Simulation summary

PBEsol run on MoFeRh₁₄ (space group P4/mmm, no. 123) finished: electronic density of states near the Fermi level (within about 0.4 eV) = 1.196 states/eV per atom, spin polarization near EF = 3.40 %, highest spin magnetic moment among all atomic sites = 2.917 Bohr magnetons
PBEsol run on cubic perovskite SrSiO₃, bismuth on the strontium site, on 1 of 8 sublattice sites finished: lattice constant a = 3.683 Å, average nearest-neighbor distance at the 12-coordinate dopant site = 2.579 Å, lattice volume change on a per-atom basis = 2.600 %
r²SCAN run on SrPt5Sb (space group P-1), neutral Sr vacancy (18-fold site), 42-atom cell finished: electronic density of states near the Fermi level (within about 0.4 eV) = 0.592 states/eV per atom
r²SCAN run on NbAu₄Ag (space group P4/mmm, no. 123) finished: lattice constant a = 2.936 Å, lattice parameter c = 12.15 Å, volumetric mass density = 15.67 g cm⁻³, mean nearest-neighbor separation = 2.878 Å, shortest interatomic distance d_min = 2.866 Å
r²SCAN run on ScBiSe (space group P4/nmm, no. 129), neutral oxygen at an interstitial site, relative to the pure elements, supercell of 24 atoms finished: E_form = -3.91 eV
HSE06 run on ordered Cd₀.₇₅Zn₀.₂₅S₀.₁₂₅Se₀.₈₇₅ (space group P3m1, no. 156) finished: calculated largest energy gap near the Fermi level = 1.603 eV, calculated energy gap between occupied and unoccupied states = 1.603 eV
r²SCAN+SOC run on SrIrGe₂ (space group C2/c, no. 15), sodium on the strontium site, on 1 of 8 sublattice sites (remark: doubtful: it includes the strain energy of another functional's geometry) finished: energy of substitution = 1.84 eV
PBEsol run on SrAgZn₂In (space group Imm2, no. 44), (100)-oriented surface, 6.5 Å thick layer finished: electronic density of states near the Fermi level (within about 0.2 eV) = 0.576 states/eV per atom
r²SCAN run on Ni₃InSn₂ (space group P6/mmm, no. 191), neutral vacancy on the tin sublattice, supercell of 36 atoms finished: electronic density of states near the Fermi level (within about 0.4 eV) = 0.448 states/eV per atom
HSE12 run on MgGa₂GeN₄ (space group I4̄2m, no. 121), (100)-oriented surface, 4.6 Å thick layer finished: calculated energy gap = 0.55 eV
HSE06 run on Ag3CuAl2 (space group P4mm), (110) surface, 8.6 Å film finished: work function = 4.33 eV
r²SCAN+D3(BJ) run on Ca₂CdI₆ (space group C2/m, no. 12), neutral vacancy on the calcium sublattice, relative to the pure elements, supercell of 27 atoms finished: E_form = 7.18 eV
r²SCAN run on Ca2Pd6As3 (space group P-62m), (10-10) surface, 18.9 Å film finished: electronic density of states near the Fermi level (within about 0.2 eV) = 0.306 states/eV per atom
HSE06 run on Pd₂InSb (space group P2₁/c, no. 14), (100)-oriented surface, 7.9 Å thick layer finished: work function = 4.27 eV
MS-B86bl run on Mg₄PdZn₂ (space group R3̄m, no. 166) finished: electronic density of states near the Fermi level (within about 0.4 eV) = 0.320 states/eV per atom
PBEsol run on CaIr2GaSi, (100) film, about 8 Å thick (on the ordered crystal's own axes), with La for the outermost Ca (remark: doubtful) finished: electronic density of states near the Fermi level (within about 0.2 eV) = 0.416 states/eV per atom
LDA run on Al₆PAs₅ (space group C2, no. 5), neutral vacancy on the arsenic sublattice (site 3 of 3), relative to the pure elements, supercell of 48 atoms (remark: doubtful: it includes the strain energy of another functional's geometry) finished: E_form = 4.14 eV
r²SCAN run on Ti5Te4 (space group I4/m) finished: electronic density of states near the Fermi level (within about 0.4 eV) = 0.763 states/eV per atom
BLYP run on RhCo₃ (space group Pm3̄m, no. 221), (311)-oriented surface, 5.4 Å thick layer finished: total magnetic moment per atom = 1.57 μB/atom
r²SCAN run on CdZn₂STe₂ (space group C222, no. 21) finished: atomic volume = 24.7 Å^3/atom
r²SCAN+D3(BJ)-ATM run on Ta₅VPt₂ (space group P4̄m2, no. 115), palladium on the platinum site, on 1 of 8 sublattice sites (remark: doubtful: it includes the strain energy of another functional's geometry) finished: energy of substitution = 1.22 eV
PBEsol run on TaVWSi₆ (space group Fmm2, no. 42), (010)-oriented surface, 11.9 Å thick layer finished: work function = 4.32 eV
vdW-DF3-opt2 run on TaCuGa₂ (space group P4/mmm, no. 123), hafnium on the tantalum site, on 1 of 8 sublattice sites (remark: doubtful: it includes the strain energy of another functional's geometry) finished: energy of substitution = -0.97 eV
r²SCAN run on HfTa₂WC₄ (space group R3m, no. 160) finished: heat of formation = -0.64 eV per atom
PBEsol run on ordered Cs₀.₅Na₂.₅Bi (space group P3m1, no. 156), (112̄0)-oriented surface, 10.9 Å thick layer finished: mean nearest-neighbor separation = 3.201 Å, slab thickness between the outermost nuclei = 8.969 Å, shortest interatomic distance d_min = 3.012 Å
PBEsol run on Pt2ZnSi2 (space group C2/m), (110) surface, 4.1 Å film finished: work function = 4.67 eV
TM run on CaPtH₄, slab model of the (001) surface, slab thickness of about 10 Å, indexed in the ordered cell, H atoms nearest the surface replaced with Cl (remark: doubtful) finished: work function = 4.07 eV
rVV10 run on HgInCl (space group I4/mmm, no. 139), cadmium on the indium site, on 1 of 10 sublattice sites finished: electronic density of states near the Fermi level (within about 0.4 eV) = 0.122 states/eV per atom
r²SCAN run on ordered In₀.₄Al₀.₆P₀.₄As₀.₆ (space group Cm, no. 8), silicon on the phosphorus site (next to 4 Al), on 1 of 6 sublattice sites finished: lattice constant a = 7.062 Å, cell length b = 4.080 Å, lattice parameter c = 16.91 Å, average nearest-neighbor distance at the 4-coordinate dopant site = 2.454 Å, lattice volume change on a per-atom basis = 0.712 %
optB86b-vdW run on WTiMo₂Se₈ (space group Pmm2, no. 25) finished: electronic density of states near the Fermi level (within about 0.4 eV) = 0.381 states/eV per atom
GAM run on Bi₃Se₃O (space group P6₃/m, no. 176), (0001)-oriented surface, 6.0 Å thick layer finished: work function = 3.53 eV
r²SCAN run on Nb₆Mn₅Ru (space group Immm, no. 71), neutral vacancy on the niobium sublattice (next to 7 Mn, 6 Nb and 1 Ru), relative to the pure elements, supercell of 24 atoms finished: E_form = 3.69 eV